cuprite cuprous oxide, point defect Na$_{\mathrm{Cu}}$, lowest-energy configuration for each charge state / HSE06 hybrid DFT (remark: not checked against measurements) / Ω$_{rel}$ at q = 0: 7.6 Å3 / strain derivative of the formation energy in charge state 0 under tensile biaxial strain in the (001) plane: -16 meV/% / strain derivative of the defect formation energy for uniaxial stress along [110] (tensile strain positive), charge state 0, minimum over defect orientations: -16 meV/% / strain derivative of the defect formation energy for uniaxial stress along [110] (tensile strain positive), charge state 0, maximum over defect orientations: 5 meV/%
Mg and Mo co-doped wurtzite AlN (37.5% and 12.5% of cation sites, respectively), no applied stress, one quasirandom Al$_{24}$Mg$_{18}$Mo$_{6}$N$_{48}$ supercell, lowest-energy route found for polarity inversion of 48 f.u., path unconstrained / r2SCAN meta-GGA (remark: not checked against measurements; an electronic state is unsure; a structure has almost no gap, so the k-mesh may be too coarse; the saddle is unconfirmed; a structure wasn't relaxed in its final electronic state; sensitive to the k-mesh or electronic state) / ferroelectric switching barrier: 34.3 meV per formula unit
the reaction Hf(CH3)(Cp)* → Hf(CH3)* + (Cp)* on Si-terminated HfSi(210) (axes b < c < a) / optB88-vdW//rev-vdW-DF2 (remark: this method puts whole depositions too far uphill) / reaction energy with each species adsorbed separately: 1.41 eV
a-InGaZnO (In:Ga:Zn = 4:1:1), O atom (bonded to 3 In and 1 Zn; 2.70 Å from the defect) at two interstitial H from a split H2 (charge 0; as one H on metal and a hydroxyl; the metals nearest to either H are In at 1.8 Å, In at 2.6 Å, In at 2.6 Å, In at 2.6 Å and In at 2.7 Å) / r2SCAN meta-GGA (remark: such values missed their lab check; a learned potential made the glass) / oxygen-17 quadrupolar coupling C_Q: -3.31 MHz / quadrupolar asymmetry parameter η$_{Q}$: 0.46
hydroxylated α-Al2O3(0001), with 15.3 bridging OH per nm², band of the antisymmetric C-H stretch of CH3 bonded to N (the higher in wavenumber of 2 such; 2 modes per cell) at the reacting site before the step O-H* + O-SiMe2(NMe2)* → (O)2SiMe2* + HNMe2 (earlier: SiMe2(NMe2)2 binds at O-H and loses NMe2 as HNMe2), 1.4 nm² cell / rev-vdW-DF2 (remark: not checked against measurements) / I$_{IR}$ per cell (E ⊥ surface): 6.5 km/mol
gas-phase abstraction Rh(EtCp)(CO)2 + Br → Rh(cyclo[C(CHCH3)CHCHCHCH])(CO)2 + HBr / PW6B95-D3(BJ)//ωB97X-D3(BJ) (remark: the same calculation in ωB97M-V missed its lab check on activation energies; the saddle lies below the separated products) / ΔH‡ (298 K, doublet path, vs. separated reactants): -22.2 kJ/mol
HfO2 (Pca21), Lu on Hf's site, charge 0, spin 1/2, about C1 symmetry / PBEsol on HSE06 geometries (remark: a lower, rearranged state exists; the defect's images may have set the spin's place; the electron may be partly the host's own) / total net spin on hafnium atoms: -0.03 electrons / total net spin on lutetium atoms: 0.02 electrons / total net spin on oxygen atoms: 1.01 electrons
O3≡Si• dangling bond near the SiO$_{2}$/Si(110) interface, 4.3 Å into the amorphous SiO2 from interface 2, total charge 0, reaction: Si-H + HF → Si-F + H2 / HISS (remark: one path at one site in one model; not checked against measurements) / reverse energy barrier: 2.78 eV
bare Ta(110), surface Ta atom (bonded to 10 Ta, and to N of the adsorbate; level with the adsorbate-free surface's top heavy atom; one of 2 alike) beside reacted NO (split into N (on Ta) and O (on Ta)), coverage 0.81 per nm² / RPBE ΔSCF on r2SCAN+rVV10 geometries (remark: other products may be lower) / binding energy of the Ta 4f7/2 photoemission line (zero at the Fermi level, calibrated using one measured line): 22.21 eV / Ta 4f7/2 binding energy shift relative to the substrate peak: 0.65 eV
cleavage of hydrogen from surface-bound CH$_{3}$CH$_{2}$CH$_{2}$, with CH$_{3}$CH$_{2}$CH and H both staying adsorbed, on Ni$_{2}$Al$_{3}$(10$\bar{1}$1) terminated by aluminum / optB88-vdW//rev-vdW-DF2 (remark: the same calculation in rev-vdW-DF2 missed its lab check) / transition-state energy relative to the adsorbed reactant: 1.44 eV
cubic iridium (Fm$\bar{3}$m, no. 225), randomly placed Ag atoms on Ir sites, 2.9 defects per 100 lattice sites / LDA on PBEsol geometries / DOS at E$_{F}$: 0.90 states/(eV atom)
the gas-phase protolysis WO(CH3O)F3 + CH3OH → WO(CH3O)2F2 + HF / transition-state theory with Eckart tunneling on CCSD(T)//ωB97X-D3(BJ) (remark: the same calculation in ωB97M-V missed its lab check on rates; overstated, as the saddle lies below the reactants; its basis overbinds saddles with such heavy atoms, so the barrier is probably too low) / log₁₀[k$_{∞}$(100 °C)/(cm³ molec⁻¹ s⁻¹)]: -13.6 / log₁₀[k$_{∞}$(200 °C)/(cm³ molec⁻¹ s⁻¹)]: -13.9 / log₁₀[k$_{∞}$(300 °C)/(cm³ molec⁻¹ s⁻¹)]: -14.1 / log₁₀[k$_{∞}$(400 °C)/(cm³ molec⁻¹ s⁻¹)]: -14.2